Calculated properties

[DFT-r2SCAN] Sr₂YIn₃Ge₂O₁₂ (I4₁/acd), no spin: average volume per atom = 13.6 Å³ per atom
[r2SCAN+U] Ca₃Co₃Fe₂O₁₂ (I4₁/acd): largest atomic magnetic moment = 3.67 μ_B, magnetization = 0.15 T, magnetic energy difference ΔE = E_other − EFM (lowest-energy other order) = -28 meV per magnetic atom
[DFT-r2SCAN] V4MnNi10 (Immm) (remark: the magnetic order is undecided): largest atomic magnetic moment = 3.13 μ_B, magnetization = 0.13 T, modulus of the electron spin polarization P(EF) = 4 %, magnetic energy difference ΔE = E_other − EFM (lowest-energy other order) = 0.0 meV per magnetic atom
[the RPA on formation and cohesion (on r2SCAN's orbitals)] Hf₃BC₂ (Cmcm): formation energy in the random phase approximation = -0.95 eV per atom, RPA atomization energy per atom = 7.43 eV per atom
[r2SCAN+rVV10] Ag₂CdSiTe₂Se₂ (C2): average volume per atom = 27.9 Å³ per atom
[r2SCAN+rVV10] (11-20)-oriented CuSbSe₂ surface (P3m1): surface formation energy = 0.37 J/m2
[DFT-r2SCAN] SrAl3Ge2 (P-3m1): average volume per atom = 22.2 Å³ per atom
[DFT-HSE06] MgBe₂H₆ (P2₁/c): computed bandgap energy = 5.79 eV
[DFT-r2SCAN] Cu₄GeO₄ (Immm): mass density = 6.30 g/cm^3, ΔE vs. competing phases = 105 meV/atom, cohesive energy = 4.27 eV per atom
[G0W0 from r2SCAN, with r2SCAN's spin-orbit correction] PbMg₂O₄ (Fd-3m), light: lamp, lifetime: 1, gap: G0W0, bands: semilocal: computed band gap Eg in the photovoltaic cell = 2.66 eV
[DFT-r2SCAN] Mo12Mn12C5 (F-43m): net magnetization = 0.45 μB per atom
[DFT-r2SCAN] CaTi2Te5 (Cmcm): average volume per atom = 29.0 Å³ per atom
[DFT-r2SCAN] YZrNi2Si2 (P-6m2): phonon-limited resistivity at 300 K along the most conductive direction (r2SCAN) = 23.88 μΩ·cm, r2SCAN electrical resistivity anisotropy ratio (max/min) = 2.94, phonon-limited resistivity at 77 K from the Ziman formula (r2SCAN) = 3.91 μΩ·cm, temperature coefficient of resistivity (TCR) due to electron-phonon scattering at 300 K, calculated with r2SCAN = 0.379 % per K, electron transport lifetime τtr at 300 K (Drude model, r2SCAN) = 14.1 fs, intraband plasma energy at the r2SCAN level = 3.36 eV
[DFT-r2SCAN] Ag₂RhF₆ (P4₂/mnm): heat of formation = -1.54 eV per atom
[DFT-r2SCAN] GdSbO₃ (Pnma): largest atomic magnetic moment = 6.87 μ_B, magnetization = 0.00 T, magnetic energy difference ΔE = E_other − EFM (lowest-energy other order) = -3 meV per magnetic atom
[DFT-r2SCAN] Th₃P₂N₂ (R-3m): G = 61 GPa, tensile modulus = 156 GPa
[r2SCAN+rVV10] Sc3AsSe6 (P-1): average volume per atom = 24.5 Å³ per atom
[r2SCAN+rVV10] Nd₂Pd₃Sb₄ (P2₁/m): mass density = 8.72 g/cm^3, ΔE vs. competing phases = 25 meV/atom, electronic density of states at the Fermi level N(EF) = 0.44 per eV per atom
[r2SCAN+rVV10] ordered BaTe₀.₂S₀.₈ (R-3m): net magnetization = 0.00 μB per atom
[DFT-r2SCAN] MgAl₂S₄ (Pmn2₁): mass density = 2.22 g/cm^3, ΔE vs. competing phases = 18 meV/atom, cohesive energy = 4.34 eV per atom
[DFT-r2SCAN] CsCuFe₂Se₄ (Pma2): largest atomic magnetic moment = 3.42 μ_B, magnetization = 0.00 T, magnetic energy difference ΔE = E_other − EFM (lowest-energy other order) = -387 meV per magnetic atom
[DFT-PBEsol] NbCrC2 (R-3m): G = 207 GPa, tensile modulus = 502 GPa
[DFT-r2SCAN] ThCr2Si2-type BaRh₂As₂: B0 = 83 GPa
[r2SCAN+rVV10] CrSiTeO₇ (P-1) (remark: the magnetic order is undecided): largest atomic magnetic moment = 2.27 μ_B, magnetization = 0.05 T, magnetic energy difference ΔE = E_other − EFM (lowest-energy other order) = -89 meV per magnetic atom